Ti(CH3CH(CH2)CH3)F3 adsorbed on Al-terminated Al3Ti(110); rev-vdW-DF2; nearest-neighbour distance from adsorbate Ti to surface Ti 2.64 Å; minimum adsorbate–surface Ti–Al distance 2.76 Å; minimum adsorbate–surface C–Al distance 2.19 Å; minimum adsorbate–surface F–Al distance 1.86 Å; d(Ti–C) in the adsorbate 2.34 Å; d(Ti–H) in the adsorbate 2.10 Å